Computed values

| Crystal | Space group | System | Method | Result |
|---|---|---|---|---|
| molybdenum monoarsenide (MoAs) | P-6m2 | - | DFT-r2SCAN | formation energy -0.28 eV/atom |
| AuCsSeS | Pmc21 | 2:2 superlattice | MACE-MPA-0 (machine-learned potential) | bulk modulus 19 GPa |